DFT results

Task: estimate the r2SCAN result for orthorhombic Y<sub>2</sub>PtB<sub>10</sub> [Pbam].
Answer: bulk modulus 197 GPa